DFT results

Formula & Symmetry & Method & Volume [Å³/atom] \\
\hline
tetragonal La$_{4}$HfAs$_{5}$ & I4 & r2SCAN meta-GGA & 27.5 \\